Calculated properties

Compound & Symmetry & System & Theory & Remark & Result \\
\hline
polar orthorhombic (Pca21) HfO$_{2}$ with Ba on 3.12% of the cation sites and Ta on 6.25% of the cation sites & - & zero stress, one Hf$_{29}$Ta$_{2}$BaO$_{64}$ special quasirandom structure (SQS) & HSE06 on r²SCAN+rVV10 geometries & not checked against measurements & computed band gap E$_{g}$ (counting any defect levels) 4.98 eV \\
cubic Y2O3 & Ia-3 & N on O's site next to interstitial H, charge -1, spin 1/2, about C1 symmetry, nucleus: Y with 6 O at 2.24 to 2.39 Å, 3.78 Å from the atom with the most spin & r²SCAN on HSE06 geometries & this charge is never the stable one & integrated spin magnetization in the atom's Voronoi volume 0.139 electrons \\
AlH(CH$_{3}$)Cl + HCl → AlHCl$_{2}$ + CH$_{4}$ (gas-phase protonolysis) & - & - & ωB97M-V//ωB97X-D3(BJ) & - & enthalpy change from reactants to products at 298 K -152.2 kJ mol⁻¹; Gibbs free energy change for the reaction at 100 °C and 1 bar -145.0 kJ mol⁻¹; Gibbs free energy change for the reaction at 200 °C and 1 bar -143.2 kJ mol⁻¹; Gibbs free energy change for the reaction at 300 °C and 1 bar -141.2 kJ mol⁻¹; Gibbs free energy change for the reaction at 400 °C and 1 bar -139.0 kJ mol⁻¹ \\
β-Si$_{3}$N$_{4}$(0001) slab with 6.0 NH$_{2}$ and 6.0 NH surface sites per nm² & - & reaction N-InMe2* + N2H4 → N-InMe(NHNH2)* + CH4 (co-reactant's ligand exchange; following N-H* + InMe3 → N-InMe2* + CH4; the grafted In is bonded to one N and two NH2 of the surface), lateral cell size 1.50 nm² & HSE06-D3(BJ)//r²SCAN+rVV10 with a ωB97M-V cluster correction & r2SCAN+rVV10 missed its lab check on barriers; other bonds change too & E$_{a}$ (from the adsorbed state) 1.58 eV \\
substitutional Cu on the Al site at the Σ7(321)[-111] symmetric tilt grain boundary in CsCl-type RuAl & - & areal solute density 3.0 atoms/nm² & PBEsol + Landauer transport & the same calculation in r2SCAN missed its lab check on pure metals' clean boundaries; may not be converged & Δγ$_{GB}$ (specific resistance change from the clean GB) -0.050 fΩ m²; AR 1.02 fΩ m²; average reflection probability R 58.3 %; area-normalized Landauer conductance 0.5715 ×10¹⁵ S/m² \\
α-cristobalite SiO$_{2}$(101) surface with 4.9 single silanol groups per nm² & - & band of the bend of OH bonded to Si (mixed with the Si-O stretch of OH bonded to Si; motion of the slab's own bonds; 3 modes per cell) at the reacting site after the step O-H* + HfI4 → O-HfI3* + HI, A$_{cell}$ = 1.6 nm² & rev-vdW-DF2 & not checked against measurements; the product may have lower forms; less sure, as it couples to atoms that were held & infrared band strength per cell for out-of-plane polarisation 150 km/mol \\
NH$_{2}$/H-terminated Si(100)-(2×1) (one of each per dimer, all NH$_{2}$ on the same side of the dimer row) & - & surface Si atom (bonded to 3 Si, and to Ru of the adsorbate; 4.4 Å below the adsorbate-free surface's top heavy atom) beside reacted RuO4 (split into ORu (on Si) and 3 × O (on Si)), at a coverage of 0.85/nm² & r²SCAN on r²SCAN+rVV10 geometries & other products may be lower & Bader atomic charge q(Si) in the electronic ground state 0.07 e; Si Bader charge (core-hole state, incl. hole charge) -1.18 e \\
amorphous InZnO_x (In/Zn = 1/5) & - & O atom (bonded to 1 In and 3 Zn; 2.69 Å from the defect) at an O vacancy holding two H (charge 0; as two H on metals; the missing O was bonded to 2 In and 2 Zn; nearest metals Zn at 2.1 Å, Zn at 2.1 Å, In at 2.2 Å, In at 2.8 Å and Zn at 3.2 Å) & DFT-r2SCAN & not checked against measurements; a learned potential made the glass; with the core hole its sign may differ & O 1s binding energy shift in the initial-state approximation, relative to the O mean in the pristine film -0.14 eV; initial-state contribution to the O 1s binding energy shift, referenced to the same atom with no defect present -0.40 eV \\
gaseous PtI2 & - & name: platinum diiodide & G0W0@ωB97X-D3(BJ)//ωB97X-D3(BJ) & not checked against measurements & negative of the energy of occupied level 13 relative to vacuum, counted from the highest, degenerate levels grouped 21.0 eV; negative of the energy of occupied level 14 relative to vacuum, counted from the highest, degenerate levels grouped 21.5 eV; negative of the energy of occupied level 15 relative to vacuum, counted from the highest, degenerate levels grouped 22.0 eV \\
hexagonal molybdenum monocarbide & P-6m2 & interstitial manganese atom & optB86b-vdW on r²SCAN geometries & not checked against measurements & dissolution energy of Mn, referenced to bulk Mn 5.69 eV \\
Ru(acac)3* → Ru(CH$_{3}$C(O)CHC(CH$_{2}$)O)(acac)2* + H* on O-modified Ru(10-15) (O coverage 5.9 nm⁻²) & - & 1.69 nm² cell, acac: acetylacetonate & harmonic transition-state theory on optB88-vdW//rev-vdW-DF2 & the same calculation in rev-vdW-DF2 missed its lab check on clean surfaces' barriers; the layer rearranges into a higher form than its reference, and a lower one may exist; the search may have missed a lower arrangement of the layer; may be too fast, as any rise to the separated fragments isn't counted & log10 of the forward rate coefficient in s⁻¹ at 200 °C 6.6; log10 of the forward rate coefficient in s⁻¹ at 300 °C 7.5; log10 of the forward rate coefficient in s⁻¹ at 400 °C 8.2; base-10 logarithm of the reaction probability per incident gas molecule at 300 °C, if not blocked by the layer 0.0 \\
SiCl$_{4}$ on Si-terminated MnP-type RhSi(011) (cell axes b < a < c) pre-covered with 10.1 F/nm² & - & lateral cell area: 1.58 nm² & r²SCAN+rVV10//rev-vdW-DF2 & the same calculation in rev-vdW-DF2 missed its lab check on clean surfaces; the surface itself rearranges; the layer rearranges into a lower form than its reference; the layer has a lower arrangement that the search missed; may include a further rebuilding of the surface & E$_{ad}$ (negative = bound) -0.57 eV; E$_{ads}$ − E$_{ads}$(clean surface), positive if weaker -0.06 eV \\
Co(acac)3 adsorbed on Co(0001) & - & acac: acetylacetonate & rev-vdW-DF2 & this method missed its lab check & E$_{ad}$ (negative = bound) -2.61 eV; formation energy relative to Co(s), CH$_{4}$(g), H$_{2}$O(g) and H$_{2}$(g) 13.36 eV \\
tetragonal perovskite barium titanium oxide & - & iridium substitutional on barium & DFT-r2SCAN & the perfect host is probably unstable at 0 K; the spin is unsure & number of unpaired electrons in the -1 charge state 0.0; Ir local moment for q = +4 (PAW sphere) 0.44 Bohr magnetons; Ir local moment for q = +2 (PAW sphere) 0.66 Bohr magnetons; Ir local moment for q = 0 (PAW sphere) 0.77 Bohr magnetons \\
reaction Cu(Me-amd)* → Cu(CH3NC(CH3)NCH2)* + H* on Al-terminated θ-CuAl2(001) precovered with 15.7 Al per nm² & - & 1.46 nm² cell, Me-amd: N,N'-dimethylacetamidinate & harmonic transition-state theory on r²SCAN+rVV10//rev-vdW-DF2 & the same calculation in rev-vdW-DF2 missed its lab check on clean surfaces' barriers; the surface itself rearranges; an adsorbed state may be short-lived; no saddle was found on the path; may be too fast, as any rise to the separated fragments isn't counted & log10 of the forward rate coefficient in s⁻¹ at 200 °C -1.4; log10 of the forward rate coefficient in s⁻¹ at 300 °C 1.2; log10 of the forward rate coefficient in s⁻¹ at 400 °C 3.1 \\
tetragonal niobium trialuminide & I4/mmm & calcium substitutional on aluminum, most favorable crystallographically distinct site & PBEsol on r²SCAN geometries & not checked against measurements & solution energy of Ca relative to bulk Ca and bulk Al 2.34 eV \\